DFT (r2SCAN) predicts that Zr3Pd3Zn2 intermetallic (space group P6_3/mcm, hexagonal) has an average interband dielectric loss factor ε″ over the 800–2500 nm band of 41.